Computed values

| crystal | space group | system | theory | remark | result |
|---|---|---|---|---|---|
| TaW6Mo | No. 123 | niobium-on-tantalum substitution, 1 out of 4 | HISS | - | density of states within about 0.4 eV of the Fermi level 0.264 states/eV per atom |
| Al4HfZr2C6 | R3m | Cd substituting for Al (site 2 of 4), 1 in 16 | r²SCAN | - | density of states within about 0.4 eV of the Fermi level 0.163 states/eV per atom |
| NbMnPd14 | No. 123 | - | r²SCAN | - | density of states within about 0.4 eV of the Fermi level 0.918 states/eV per atom; spin polarisation near the Fermi level -5.56 %; largest spin moment on one atom 4.098 μB |
| Pt7Cu | No. 225 | iridium-on-platinum substitution (next to 12 Pt), 1 out of 28 | PBEsol | - | density of states within about 0.4 eV of the Fermi level 1.144 states/eV per atom |
| W2ReO9 | Cmmm | neutral O vacancy (site 4 of 4), 24-atom cell | r²SCAN | - | density of states within about 0.4 eV of the Fermi level 0.344 states/eV per atom |
| V2MoAu | P4/mmm | neutral V-on-Au antisite, 32-atom cell | HISS | doubtful: the cells may be in different spin or electronic states, so their differences needn't come from the stated change | density of states within about 0.4 eV of the Fermi level 0.728 states/eV per atom |
| ordered Sn0.125Si0.875 | No. 11 | neutral silicon vacancy defect (site 6 of 7), 32 atoms per supercell | LDA | - | density of states within about 0.4 eV of the Fermi level 0.161 states/eV per atom |
| BaSrTiNbO6 | F-43m | Y substituting for Sr, 1 in 4 | PBEsol | doubtful: the k-mesh, or the interpolation on it, may be too coarse | density of states within about 0.4 eV of the Fermi level 0.239 states/eV per atom |
| RhPt2CuAl8 | P422 | Ni substituting for Pt (next to 8 Al and 2 Cu), 1 in 4 | r²SCAN | - | density of states within about 0.4 eV of the Fermi level 0.404 states/eV per atom |
| SrY2Sn9 | No. 123 | antimony-on-tin substitution (site 1 of 4), 1 out of 18 | rev-vdW-DF2 | - | density of states within about 0.4 eV of the Fermi level 0.517 states/eV per atom |
| Mg4RhPd2Ag | No. 166 | neutral palladium vacancy defect, 32 atoms per supercell | PBEsol | - | density of states within about 0.4 eV of the Fermi level 0.401 states/eV per atom |
| Mg5GaSn | No. 123 | - | rMS-RPBEl | - | density of states within about 0.4 eV of the Fermi level 0.309 states/eV per atom |
| Y3Zn2Ga | No. 123 | - | HSE06 | - | density of states within about 0.4 eV of the Fermi level 0.575 states/eV per atom |
| Ti3Ru2 | No. 123 | neutral ruthenium on the titanium site (site 2 of 4), 40 atoms per supercell | BEEF-vdW | - | density of states within about 0.4 eV of the Fermi level 0.607 states/eV per atom |
| La2Pt3InSi4 | No. 115 | neutral platinum vacancy defect (5-fold site), 30 atoms per supercell | r2SCAN+D3(BJ) | - | density of states within about 0.4 eV of the Fermi level 0.334 states/eV per atom |
| Ti2Ir9Ni | No. 123 | neutral nickel vacancy defect, 48 atoms per supercell | HSE06 | - | density of states within about 0.4 eV of the Fermi level 0.641 states/eV per atom |
| Zr6FeBi2 | No. 157 | tin-on-bismuth substitution, 1 out of 6 | OFR2 | doubtful: the cells may differ in a second way, such as a distortion that only some of them made, so their differences needn't come from the stated change | density of states within about 0.4 eV of the Fermi level 0.951 states/eV per atom |
| CaTi2O4 | No. 63 | nickel-on-titanium substitution, 1 out of 12 | HSE06 | doubtful: the cell isn't fully relaxed | density of states within about 0.4 eV of the Fermi level 0.028 states/eV per atom; spin polarisation near the Fermi level -23.22 %; net spin moment of the cell 4 μB; largest spin moment on one atom 1.724 μB |
| RuCoNi | No. 107 | platinum-on-nickel substitution, 1 out of 9 | r²SCAN | - | density of states within about 0.4 eV of the Fermi level 1.117 states/eV per atom; spin polarisation near the Fermi level -17.02 %; net spin moment of the cell 29.38 μB; largest spin moment on one atom 2.050 μB |
| Rh2PtAl | No. 119 | neutral aluminum on the platinum site, 32 atoms per supercell | PBEsol | - | density of states within about 0.4 eV of the Fermi level 0.920 states/eV per atom |
| ordered Ba0.5Ca0.5AgZn | No. 12 | strontium-on-calcium substitution, 1 out of 4 | vdW-DF-C09 | - | density of states within about 0.4 eV of the Fermi level 0.647 states/eV per atom |
| Yb3Pd4 | R-3 | - | r2SCAN+rVV10 | - | density of states within about 0.4 eV of the Fermi level 6.924 states/eV per atom |
| TiWB2 | No. 26 | - | PBEsol | - | density of states within about 0.4 eV of the Fermi level 0.215 states/eV per atom |
| MoRh6Sn | No. 123 | germanium-on-tin substitution, 1 out of 4 | r2SCAN+SOC | - | density of states within about 0.4 eV of the Fermi level 0.664 states/eV per atom |